Task: estimate the DFT (PBEsol) result for GaAl6BN8 (space group F-43m) (at 1.5 GPa).
Answer: lowest zone-center optical phonon frequency (negative if imaginary) 181.4 1/cm, mean κ_lat (T = 300 K) 47.48 W m⁻¹ K⁻¹ and directionally averaged lattice thermal conductivity at room temperature without isotope scattering 48.82 W m⁻¹ K⁻¹

Q: What does SevenNet-l3i5 (machine-learned potential) give for NaRhF6 (space group #148)?
A: The lowest zone-center optical phonon frequency (negative if imaginary) is 71.86 1/cm.

Q: What does r2SCAN meta-GGA give for Ge9C5 (space group #160)?
A: The E_form is 0.47 eV per atom.

Q: What does optB86b-vdW give for YAlHfN2 (space group C2/m) (remark: doubtful: it includes the strain energy of another functional's geometry)?
A: The ΔH_mix relative to Al2HfN2 (R-3m) and Y2HfN2 (R-3m) is -56.64 meV atom⁻¹.

Q: What does HISS give for LaGdLu2Co4Si4 (space group Imm2) (remark: doubtful: the cell isn't fully relaxed)?
A: The magnetic moment is 1.20 μB per atom.

Task: estimate the PET-MAD-S 1.6 (machine-learned potential) result for B5P2As2Sb (space group #160).
Answer: incompressibility 138 GPa

Q: What does r²SCAN+rVV10 give for TiZrSnS6 (space group #8) (remark: doubtful: it includes the strain energy of another functional's geometry)?
A: The E_form is -1.30 eV per atom.

Q: What does r²SCAN+rVV10 give for Mg2NiAl3 (space group #194)?
A: The E_form is -0.25 eV per atom.

Q: What does r2SCAN meta-GGA give for CaAl2C2 (space group #164) (under biaxial strain of -3.6% in the (0001) plane, other dimensions fixed)?
A: The average nearest-neighbor distance is 2.115 Å, the minimum first-shell coordination distance d_min of Ca is 2.635 Å and the d_max from Ca to its first coordination shell is 2.984 Å.

Task: estimate the DFT (PBEsol) result for Sc2Cu2C (space group #166).
Answer: ρλ perpendicular to the c-axis 15.11 10⁻¹⁶ Ω m², ρ_0λ along c 21.07 10⁻¹⁶ Ω m², Poisson's ratio (Hill) 0.340, isotropic aggregate V_P 5.497 km s⁻¹, v_t (polycrystal) 2.705 km s⁻¹ and Θ_D (elastic) 367.2 K

Task: estimate the DFT-LDA result for RuPtAl2 (space group #47).
Answer: average volume per atom 13.4 Å^3/atom

Q: What does DFT-LDA give for LiLuNiSn (space group #216) (biaxially strained by -2% in the (001) plane)?
A: The strain energy is 8.172 meV atom⁻¹ and the mean biaxial stress (tension positive) is -4.338 GPa.

Q: What does DFT (PBEsol) give for Na3HCl2 (space group #164)?
A: The direction-averaged hole mass m_h (harmonic mean) is 2.046 m0, the Hill shear modulus is 13.39 GPa, the Young's modulus E in the Hill approximation is 33.83 GPa, the elastic constant C11 is 39.40 GPa and the elastic constant C12 is 17.51 GPa.

Q: What does vdW-DF-C09 give for In7Zn2 (space group #162) (lattice fixed to that of In7Pb2) (remark: doubtful)?
A: The DOS within ~0.2 eV of E_F is 0.568 states/eV per atom.

Task: estimate the DFT (PBEsol) result for V2Ru3Cu (space group P4/mmm).
Answer: computed band gap E_g 0.00 eV

Task: estimate the DFT-LDA result for ZrNbRe2 (space group #123).
Answer: lowest zone-center optical phonon frequency (negative if imaginary) 127.8 1/cm